Simulation summary

## AuAg2In3 (Fmm2, orthorhombic)
DFT (PBE) results
cell volume per atom: 22.0 Å3/atom